First-principles data

PBE predicts that Zr2NTe (Pmm2) has a formation energy of -0.82 eV per atom.
MACE-MPA-0 (machine-learned potential) predicts that WVS4 (P-6m2) (remark: doubtful: it includes the strain energy of another functional's geometry) has a formation energy of -0.80 eV per atom.
PBE predicts that VCo3Si8 (Cmmm) has a formation energy of -0.26 eV per atom.
PBEsol gives Ga3PBiSb (P3m1) a formation energy of -0.07 eV per atom.
r2SCAN gives ordered KLi4Ta0.5Nb0.5O5 (P1) (remark: doubtful: it includes the strain energy of another functional's geometry) a formation energy of -2.45 eV per atom.
vdW-DF2 predicts that HfGe2SiO8 (C2/m) (remark: doubtful: it includes the strain energy of another functional's geometry) has a formation energy of -2.23 eV per atom.
PBEsol predicts that Ce2NiSi3 (P-6m2) has a formation energy of -0.75 eV per atom.
vdW-DF gives TaNbS3Se (P3m1) (remark: doubtful: it includes the strain energy of another functional's geometry) a formation energy of -1.18 eV per atom.
LDA gives a 2D form of Sn3BiSb5Te12 (remark: doubtful: it includes the strain energy of another functional's geometry) a formation energy of -0.11 eV per atom.
r2SCAN predicts that La2FeScO6 (P4/mmm) (remark: doubtful: it includes the strain energy of another functional's geometry) has a formation energy of -3.13 eV per atom.
r2SCAN+rVV10 predicts that Pb3SiC2 (P3m1) has a formation energy of 0.57 eV per atom.
SevenNet-0 (machine-learned potential) gives KLaTi2O6 (Amm2) a formation energy of -3.09 eV per atom.
PBE gives TaTiC2 (P4/mmm) a formation energy of -0.83 eV per atom.
LDA gives Ag3Co3Sn2 (R3m) (spins ferromagnetic) (remark: doubtful: it includes the strain energy of another functional's geometry) a formation energy of 0.22 eV per atom.
PBEsol gives In4B4As3Bi5 (Pmm2) a formation energy of 0.46 eV per atom.
PBE gives PtSi3P2 (P1) a formation energy of -0.43 eV per atom.